monoclinic Y2Mn2Ga2C (No. 12) / r²SCAN / net magnetization 0.91 μB per atom
monoclinic LiLa2RuO6 (No. 14), (001)-plane biaxial strain: -1.2% / PBEsol / net magnetization 0.30 μB per atom
hexagonal Mn2Ga2S5 (No. 194), with the lattice vectors of Co2Ga2S5 / r²SCAN+rVV10 / net magnetization 1.10 μB per atom
tetragonal UZn2Ge2 (No. 139) / r²SCAN+SOC / net magnetization 0.45 μB per atom